Computed values

According to r²SCAN, a sheet of V2SSe3 (on the lattice of W2SSe3) (remark: doubtful) has an electron effective mass of 0.66 mₑ.

At the r²SCAN level, SnSi4Ge5 (I-4m2, no. 119) shows an electron effective mass of 0.29 mₑ.

At the AM05 level, Sr2ZrSnO6 (strontium zirconium tin oxide) (P4/mmm, no. 123) shows an electron effective mass of 0.32 mₑ.

According to rev-vdW-DF2, W2S3Te (Imm2) has an electron effective mass of 0.45 mₑ.